DFT results

Calculations on the (11-20) face of rhombohedral CrAgTe$_{2}$ [R-3m, rhombohedral] (d$_{slab}$ = 3.9 Å) with HSE yield a spin polarisation near the Fermi level of 100 % and a largest on-site spin moment of 3.589 Bohr magnetons.
Calculations on a neutral H interstitial in Nb2MoGa2 [P4/mbm] (30-atom cell, from the pure elements) with GGA-PBEsol yield an E$_{f}$ of -0.53 eV.
Calculations on Cl at the P position (Cl$_{\mathrm{P}}$) in zinc-blende gallium phosphide [F-43m, cubic] (1 of 16 replaced) with WC (remark: doubtful: it includes the strain energy of another functional's geometry) yield a substitution energy of 1.89 eV.
Calculations on a neutral vacant Te site (site 2 of 2) in Al2Te2ClI [Cm] (pure-element reservoirs, 36-atom supercell) with PET-OMat-S (machine-learned potential) (remark: doubtful: it includes the strain energy of another functional's geometry) yield an E$_{f}$ of 2.34 eV.
Calculations on Ce4S5O3 [P-43m] with HSE yield a calculated bandgap of 1.64 eV.
Calculations on monoclinic AgPt$_{5}$ [Pm, monoclinic] with GGA-PBEsol yield an electronic DOS in a window of about ±0.4 eV centered on the Fermi energy of 1.377 states/eV per atom.
Calculations on Sr3Pd2Cd2 [Immm] with r²SCAN yield a cell volume per atom of 29.1 Å³/atom.
Calculations on Ac2Cd2AsPO2 [Imma] with SevenNet-0 (machine-learned potential) yield a Hill shear modulus of 29.87 GPa, a Young's modulus (Voigt–Reuss–Hill average) of 79.11 GPa, a maximum phonon frequency at Γ (simulation cell) of 487.0 cm⁻¹, a ΔH$_{mix}$ relative to AcCdPO (P4/nmm) and AcCdAsO (P4/nmm) of 2.815 meV/atom, a Poisson's ratio (Voigt–Reuss–Hill average) of 0.324 and a longitudinal sound speed in the polycrystalline material of 3.854 km/s.
Calculations on the (11-20) surface of NaScS2 [R-3m] (7.4 Å film) with r²SCAN yield a calculated bandgap of 2.45 eV.
Calculations on monoclinic Al$_{2}$InSe$_{3}$ [C2/m, monoclinic] with r2SCAN+D3(BJ) yield a CBM effective mass of 0.36 m₀.
With r²SCAN, we obtain for cubic ReU$_{3}$O$_{12}$ [Im-3m, cubic] a formation energy per atom of -2.84 eV/atom.
Calculations on Rb at the Sr position (Rb$_{\mathrm{Sr}}$) (site 2 of 2) in trigonal RuTi$_{2}$Sr$_{3}$O$_{9}$ [P-3m1, trigonal] (1 of 6 replaced) with r²SCAN yield a unit-cell edge length a of 5.542 angstrom, a c-axis length of 6.792 angstrom, an average nearest-neighbor distance at the 12-coordinate dopant site of 2.809 angstrom and a change in average atomic volume of 0.555 %.
Calculations on the (110) face of monoclinic gadolinium pyrogermanate (Gd$_{2}$Ge$_{2}$O$_{7}$) [C2/m, monoclinic] (d$_{slab}$ = 16.6 Å) with GGA-PBEsol yield a γ$_{surf}$ of 0.88 J/m2.
Calculations on a (001) surface slab of Sc$_{2}$N (around 7 Å in thickness) with PBEsol+SOC yield an electronic DOS in a window of about ±0.2 eV centered on the Fermi energy of 1.127 states/eV per atom.
Calculations on copper-site boron in CCuNS [P63mc, no. 186] (1 in every 8 substituted) with r²SCAN yield a unit-cell edge length a of 3.766 angstrom, a c-axis length of 10.83 angstrom, an average nearest-neighbor distance at the doped site of 1.364 angstrom and a change in average atomic volume of -1.966 %.
With r²SCAN, we obtain for CsK4CuBi2 [R-3m] a CBM effective mass of 0.17 m₀.